DFT results

Within RPBE//rev-vdW-DF2, cleavage of fluorine from surface-bound SiH₂F, with SiH₂ and F both staying adsorbed, on tetragonal MoSi₂(112) terminated by silicon (remark: not checked against measurements) is found to have a ΔE_rxn (species adsorbed separately) of -0.30 eV.

the reaction step from Al(CH₃)₂* and MoF₆* to Al(CH₃)₂F* and MoF₅* on the Mo(110) facet was studied in optB88-vdW//rev-vdW-DF2 (remark: this method puts whole depositions too far uphill; an adsorbed state has a lower form, perhaps behind a barrier; a pose with a barely broken bond is lower), where its ΔE_rxn (species adsorbed separately) equals -2.25 eV.

the reaction Ru(CH3C(CH)CHC(CH2)CH3)(dmpd)* → Ru(dmpd)* + CH3C(CH)CHC(CH2)CH3* on Ru(10-15) (dmpd: 2,4-dimethylpentadienyl) was studied in r2SCAN+rVV10//rev-vdW-DF2 (remark: this method puts whole depositions too far uphill), where its ΔE_rxn (species adsorbed separately) equals -0.51 eV.

The reaction HfCl3* → HfCl2* + Cl* (further dissociation; following HfCl4 → HfCl3* + Cl*; the grafted Hf is bonded to one N of the surface) on pristine TiN(100) surface (1.16 nm² surface cell) was studied in rev-vdW-DF2//r2SCAN+rVV10 (remark: not checked against measurements; its electronic state is in doubt), where its ΔrE equals 0.96 eV and its ΔEr to the product at the lowest-energy site found equals 0.80 eV.

The reaction O-H* + Hf(NMe2)4 → O-Hf(NMe2)3* + HNMe2 (Hf(NMe2)4 = tetrakis(dimethylamido)hafnium) at a full inhibitor layer of butanal (bound by butanal + H* → C4H9O*; 3.0 per nm²) on hydroxylated monoclinic ZrO2(-111), with 4.5 bridging OH per nm² (1.33 nm² cell) was studied in ωB97M-V//r2SCAN+rVV10 (remark: not checked against measurements), where its reaction energy from the separated reactants to the adsorbed products equals -1.39 eV.

Within optB88-vdW//rev-vdW-DF2, *OSiO → *SiO + *O over Rh(111) (remark: not checked against measurements) is found to have a ΔE_rxn (species adsorbed separately) of -0.04 eV.

The reaction O-SiH(NMe2)2* → O-SiH(NMeCH2)* + HNMe2 (hydrogen transfer between ligands; following O-H* + SiH(NMe2)3 → O-SiH(NMe2)2* + HNMe2; the grafted Si is bonded to one O of the surface) on amorphous SiO₂ surface with an OH density of 4.1 nm⁻² (1.45 nm² surface cell) was studied in RPBE//r2SCAN+rVV10 (remark: not checked against measurements; one patch of a glass that a learned potential made; other bonds change too), where its ΔE to the non-interacting products (reaction energy) equals 2.11 eV, its ΔE_rxn (adsorbed products, before desorption) equals 1.47 eV and its energy of desorption of the gaseous product equals 0.63 eV.

Within rev-vdW-DF2, the reaction Ir(hfac)(CO)* → Ir(hfac)* + CO* on Ir(211) (hfac: hexafluoroacetylacetonate) (remark: this method puts whole depositions too far uphill) is found to have a ΔE_rxn (species adsorbed separately) of -0.40 eV.

Within rev-vdW-DF2, CH₃NCH₂* dissociation to CH₃NCH* + H* on Ni-terminated δ-Ni₂Si(100) (cell axes ordered b < a < c) (remark: not checked against measurements) is found to have a ΔE_rxn (species adsorbed separately) of -0.01 eV.

Within RPBE//rev-vdW-DF2, the elementary step Al(CH₃)₃Cl* + * → Al(CH₃)₂Cl* + CH₃* on W(110) (remark: this method puts whole depositions too far uphill; a bond is so stretched that an adsorbate may be little more than its pieces) is found to have a ΔE_rxn (species adsorbed separately) of -0.40 eV.

Within rev-vdW-DF2, SiHF₃* → SiHF₂* + F* on C49 TiSi₂(021) (Si-terminated, a < c < b setting) (remark: not checked against measurements) is found to have a ΔE_rxn (species adsorbed separately) of -0.40 eV.

Within ωB97M-V//r2SCAN+rVV10, the reaction OH* + benzotriazole → C6H4N3* + H2O on amorphous Al₂O₃ surface with an OH density of 7.2 nm⁻² (1.11 nm² supercell) (remark: not checked against measurements; one patch of a glass that a learned potential made; other bonds change too; the slab has a lower form) is found to have a reaction energy from the separated reactants to the adsorbed products of -1.12 eV, an overall reaction energy, separated reactants to separated products of -0.37 eV and an energy required to desorb the gaseous product of 0.75 eV.